Compound, Symmetry, Case, Functional, Remark, Result
pyrite-type HAlO2, -, uniaxial strain ∥ [001]: +1.6%, SCAN, -, "hole mass (harmonic mean over directions) 1.131 m_e; energy relative to the unstrained cell 2.006 meV/atom; uniaxial stress, positive in tension 6.691 GPa"
SnCdSe2, -, "sheet, +1.5% uniaxial strain along a shortest lattice vector", GGA-PBEsol, -, "hole mass (harmonic mean over directions) 0.675 m_e; energy relative to the unstrained cell 0.835 meV/atom; uniaxial stress, positive in tension 0.376 N/m"
monoclinic Sn3GeS4, No. 8, -, rev-vdW-DF2, -, hole mass (harmonic mean over directions) 0.288 m_e
NaH2N, P42/ncm, -, PBE+D3(BJ), doubtful, hole mass (harmonic mean over directions) 2.538 m_e
monoclinic AlGaInN3, No. 8, "under biaxial strain of +2.4% in the (010) plane, other dimensions fixed", GGA-PBE, -, "hole mass (harmonic mean over directions) 0.381 m_e; energy relative to the unstrained cell 16.24 meV/atom; mean in-plane stress, positive in tension 8.274 GPa"
tetragonal spinel NbZnLiO4, -, "under uniaxial strain of +1.6% in the [001] direction, other dimensions fixed", vdW-DF-cx, -, hole mass (harmonic mean over directions) 2.696 m_e
trigonal Al8Te2Se3S3, No. 156, -, revPBE+D3(BJ), -, hole mass (harmonic mean over directions) 0.311 m_e
rhombohedral FeY2NaO6, No. 148, uniaxial strain ∥ [0001]: -1.5%, r²SCAN, -, "hole mass (harmonic mean over directions) 0.939 m_e; largest spin moment on one atom 2.587 μB; energy relative to the unstrained cell 1.523 meV/atom; uniaxial stress, positive in tension -2.514 GPa"